First-principles data

crystal & system & method & length of the new Sn-Ge bond in the product (shorter of two) [Å] & length of the new Sn-Ge bond in the product (longer of two) [Å] \\
\hline
silicon (001)-2x1 passivated with chlorine except at the sites involved & reaction SnCl2(g) → SnCl2* (addition to dangling bonds; the Sn atom bridges the two sites) at the two atoms of one dimer (bare Ge and bare Ge), 2.36 nm² cell & r2SCAN+rVV10 & 2.67 & 2.68 \\